Simulation summary

## underdense amorphous InGaZnO4 of density 5.53 g/cm³, Ga atom (bonded to 4 O; 3.52 Å from the defect) at an O vacancy holding one H (charge +1; as H on metal; the missing O was bonded to 3 In and 1 Ga; nearest metals Ga at 1.9 Å, In at 2.5 Å, In at 2.5 Å, In at 2.6 Å and Ga at 3.3 Å)
r2SCAN results
remark: such values missed their lab check; a learned potential made the glass
quadrupole coupling C_Q of ⁷¹Ga: -18.1 MHz
field-gradient asymmetry η: 0.52

## a-InGaZnO (In:Ga:Zn = 2:3:1), Ga atom (bonded to 4 O; 3.26 Å from the defect) at interstitial H (charge -1; as a hydroxyl; nearest metals Zn at 2.4 Å, In at 2.5 Å, In at 2.5 Å, In at 2.6 Å and In at 2.9 Å)
r2SCAN results
remark: such values missed their lab check; a learned potential made the glass; metals trap two of the electrons, and in HSE06 such forms are almost never as stable as charge +1; includes a lasting rearrangement of the glass; the sign means little, as η is near 1
quadrupole coupling C_Q of ⁷¹Ga: -10.0 MHz
field-gradient asymmetry η: 0.97

## amorphous indium-gallium oxide (2:1 In:Ga), Ga atom (bonded to 5 O; 2.38 Å from the defect) at interstitial H (charge +1; as a hydroxyl; nearest metals Ga at 2.4 Å, In at 2.7 Å, Ga at 2.8 Å, Ga at 3.0 Å and In at 3.2 Å)
HSE06 on r2SCAN geometries results
remark: such values missed their lab check; a learned potential made the glass
quadrupole coupling C_Q of ⁷¹Ga: -23.1 MHz

## amorphous In-Ga-Zn oxide (In:Ga:Zn = 2:1:1), Ga atom (bonded to 4 O at 1.83 to 1.92 Å), defect-free, quenched sample 3
LAK on r2SCAN geometries results
remark: such values missed their lab check; a learned potential made the glass
quadrupole coupling C_Q of ⁷¹Ga: -18.1 MHz